Calculated properties

We ran binary-encounter-Bethe (BEB) theory on G0W0 levels//ωB97X-D3(BJ) on gaseous Al(O2CH)3 (name: tris(formato)aluminium) (remark: not checked against measurements) and found that its total EI cross section (200 eV) is 14.4 Å², its total EI cross section (500 eV) is 9.02 Å² and its total EI cross section (1000 eV) is 5.61 Å². We ran binary-encounter-Bethe (BEB) theory on G0W0 levels//ωB97X-D3(BJ) on gaseous TiF2(OH)2 (name: difluorodihydroxotitanium) (remark: not checked against measurements) and found that its total EI cross section (200 eV) is 8.62 Å², its total EI cross section (500 eV) is 5.58 Å² and its total EI cross section (1000 eV) is 3.52 Å². We ran binary-encounter-Bethe (BEB) theory on G0W0 levels//ωB97X-D3(BJ) on gaseous BHFCl (name: chlorofluoroborane) (remark: not checked against measurements) and found that its total EI cross section (200 eV) is 5.06 Å², its total EI cross section (500 eV) is 3.07 Å² and its total EI cross section (1000 eV) is 1.89 Å². We ran binary-encounter-Bethe (BEB) theory on G0W0 levels//ωB97X-D3(BJ) on gaseous CF2ClCF2Cl (name: 1,2-dichlorotetrafluoroethane) (remark: not checked against measurements) and found that its total EI cross section (200 eV) is 11.7 Å², its total EI cross section (500 eV) is 7.37 Å² and its total EI cross section (1000 eV) is 4.61 Å².